We ran B3LYP-D4/C-PCM with no outer waters on [Al(H3SiO4)2(H2O)4]⁺ dissolved in water (octahedral, singlet, ligand bound by 2 O, protonated at O ×6; ligand, in any protonation state: silicate) and found that its d(Al–O_ligand) is 1.800 angstrom, its shortest bond distance between aluminum and an aqua ligand is 1.976 angstrom and its maximum Al–O distance to coordinated water is 1.986 angstrom.